Formula & Space group & Method & ΔE$_f$ [eV/atom] \\
\hline
tetragonal Cu$_2$MgS$_2$ & No. 92 & r2SCAN meta-GGA & -0.72 \\